MoW2S3Te3, two-dimensional (2D) nanosheet; Stillinger-Weber (force field) (remark: doubtful: the cell and its end members may not have kept one structure); mixing energy relative to isostructural WSTe and MoSTe sheets: -0.008 meV atom⁻¹